Calculated properties

Formula, Case, Theory, Remark, C 1s CLS (ref. C bonded to O and 2 F in COF2 gas) [eV], Initial-state part of the C 1s shift (relative to C bonded to O and 2 F in gaseous COF2) [eV], Final-state (screening) part of the C 1s shift (relative to C bonded to O and 2 F in gaseous COF2) [eV]
"silanol-terminated SiO2 (α-cristobalite, (101) face) with 4.9 single ≡Si–OH sites per nm²", "C atom (in CF2O; bonded to 2 F and O, and to O of the surface) of reacted COF2 (turned into CHF2O2 (with OH from the slab, on Si)), coverage = 0.61/nm2", r²SCAN ΔSCF on r²SCAN+rVV10 geometries, not checked against measurements; other products may be lower, -0.96, 0.62, -1.58